| Formula | Space group | Functional | Remark | Electron effective mass [electron masses] |
|---|---|---|---|---|
| LuSc5Ta2O14 | #5 | DFT-r2SCAN | doubtful | 2.23 |
| NbV3O10 | Pm | LAK | - | 1.31 |